Computed values

Formula, Symmetry, measured, Method, Result
Mg4BeSi10O25, P2/c, -, r²SCAN, density 2.71 g/cm³; energy above competing phases 55 meV/atom; cohesive energy 6.20 eV/atom
Mg2BN2Cl, R-3m, "Mg2BN2Cl (orthorhombic): density = 2.385 g/cm³ (powder, X-ray density)", r²SCAN, density 2.53 g/cm³; energy above competing phases 0 meV/atom; cohesive energy 4.80 eV/atom
Pt3TeSe3, R3m, -, vdW-DF3-opt2, density 10.82 g/cm³; energy above competing phases 21 meV/atom; states at Fermi level 0.34 per eV per atom
iron fluoride (FeF4), R-3c, -, r²SCAN+U, density 3.50 g/cm³; energy above competing phases 31 meV/atom